ordered HfS$_{0.2}$Se$_{1.8}$ (Cm), 2D slab, 2 monolayers by r2SCAN+D3(BJ) => ionisation energy 5.95 eV
(010)-oriented CdHg$_{2}$S$_{2}$Se surface (Cmc2$_{1}$), 7.3 Å slab by SG4 => ionisation energy 5.49 eV
Ge$_{8}$Se$_{3}$STe$_{4}$, 2D slab by DFT-r2SCAN (remark: doubtful) => ionisation energy 4.18 eV
CsGaBr4 (Pnma), (100) surface, 12.2 Å film by PBEsol+SOC => ionisation energy 6.68 eV
BaPdO$_{3}$ (barium palladium oxide) (P6$_{3}$mc), (10-10)-oriented surface, 14.7 Å slab by DFT-HSE06 => ionisation energy 4.92 eV
ScInSb$_{6}$Se$_{8}$Te$_{4}$, 2D slab by revTPSS (remark: doubtful) => ionisation energy 5.64 eV
Li2PdI6, sheet by AM05 => ionisation energy 6.10 eV
Sb$_{2}$S$_{3}$ (P2$_{1}$/m), 2D slab, 3 monolayers by r2SCAN+D3(BJ) => ionisation energy 5.22 eV
NbOBr$_{2}$ (P-1), 2D slab, 1L by HSE06+D3(BJ) => ionisation energy 6.42 eV
Pt$_{3}$Se$_{4}$Te$_{2}$, 2D slab by TM (remark: doubtful) => ionisation energy 5.04 eV
(001)-oriented BaH$_{4}$O$_{2}$Br$_{2}$ surface (C2/c), 7.6 Å slab by DFT-PBEsol => ionisation energy 6.57 eV
MgZn3SSe3 (Cm), (010) surface, 10.0 Å film by DFT (LDA) => ionisation energy 6.16 eV
AgP$_{2}$VS$_{6}$ (P2/c), 2D slab, 1L by HSE06+D3(BJ) (remark: not the ground state) => ionisation energy 6.72 eV
In2Ga3P4As (Cm), (010) surface, 6.0 Å film by DFT-PBEsol => ionisation energy 5.21 eV
(010)-oriented Hg$_{3}$Se$_{2}$Te surface (Cc), 13.3 Å slab by DFT-PBEsol => ionisation energy 5.05 eV
(010)-oriented Cd$_{3}$ZnS$_{3}$Te surface (Cm), 4.1 Å slab by HISS => ionisation energy 6.86 eV
12H polytype of CdI$_{2}$ (P-3m1), 2D slab, 1L by HSEsol => ionisation energy 7.02 eV
Hf$_{4}$TiSSe$_{9}$ (Cm), 2D slab, 1L by r2SCAN+rVV10 => ionisation energy 5.85 eV
In2HfSiO7 (Cm), (010) surface, 4.4 Å film by DFT-r2SCAN => ionisation energy 6.49 eV
BaMo$_{2}$F$_{8}$ (barium molybdenum fluoride) (Immm), (010)-oriented surface, 8.3 Å slab by DFT-HSE06 (remark: not the ground state) => ionisation energy 6.41 eV
La$_{3}$AuS$_{6}$ (lanthanum gold sulfide) (P-1), (110)-oriented surface, 7.1 Å slab by PBEsol+D3 => ionisation energy 5.20 eV
InSb3S6 (Cmc21), sheet, 1 layer by HSE06+D3 => ionisation energy 6.37 eV
(010)-oriented ordered In$_{0.25}$Al$_{0.75}$P surface (Cm), 7.9 Å slab by DFT-PBEsol => ionisation energy 5.72 eV
(111)-oriented fluorite-type UN$_{2}$ surface, 9.0 Å slab by LDA+SOC => ionisation energy 5.68 eV
KAs (potassium arsenide) (P2$_{1}$2$_{1}$2$_{1}$), (001)-oriented surface, 17.3 Å slab by HISS => ionisation energy 2.32 eV
(100)-oriented NaBTiO$_{4}$ surface (I-4), 4.9 Å slab by r2SCAN+D3(BJ)-ATM => ionisation energy 5.88 eV
LiCeCu$_{2}$P$_{2}$ (lithium cerium copper phosphide), (11-20)-oriented film, thickness of about 8 Å, with substitution of the outermost Ce by Y by DFT-HSE06 => ionisation energy 3.98 eV
InAl$_{2}$P$_{2}$As, (100)-oriented film, thickness ≈ 8 Å, indices referred to the ordered cell, N substituted for the outermost As by DFT-r2SCAN => ionisation energy 5.43 eV
(010)-oriented MgSbSe$_{2}$I surface (C2/m), 8.1 Å slab by DFT-HSE06 => ionisation energy 6.18 eV
HgZnSe2 (I-42d), (110) surface, 10.4 Å film by DFT (LDA) => ionisation energy 5.69 eV
In5P4Sb (Cm), (010) surface, 4.2 Å film by DFT-r2SCAN => ionisation energy 5.45 eV
(010)-oriented Ga$_{3}$BNAs$_{3}$ surface (Cm), 5.5 Å slab by DFT-r2SCAN => ionisation energy 5.17 eV